Computed values

Compound; Space group; Method; Result
zirconium diselenide; R3m, #160; r²SCAN+D3(BJ); average volume per atom 25.5 A^3/atom
Al3GaN2Sb2; P3m1, #156; r²SCAN; average volume per atom 18.1 A^3/atom
Pb2CdO2ICl; Cm; optPBE-vdW; energy relative to the composition-weighted average of Pb2CdO2Cl2 and Pb2CdO2I2 in their C2/m forms 10.37 meV per atom
calcium lead oxide (Ca3PbO5); P-43m, #215; LDA; "lowest optical-branch frequency at the BZ center (negative for an imaginary mode) -50.60 cm-1; optical birefringence (extraordinary minus ordinary) 0.000"